First-principles data

Calculations on Cu(0.088% Zr) with Σ5(310) grain boundaries and 150 nm grain size with PBE yield a segregation energy of -1.80 eV.
With PBE, we obtain for Ag(0.08% Sn) with Σ5(310) grain boundaries and 40 nm grain size a segregation energy of -0.257 eV.
With PBE with saddles, we obtain for Al(1% Y) with Σ5(310) grain boundaries and 200 nm grain size a segregation energy of -1.39 eV.